Compound, Symmetry, Functional, net magnetization [Bohr magnetons per atom]
BeGaF₅, C2/c, r2SCAN+rVV10, 0.00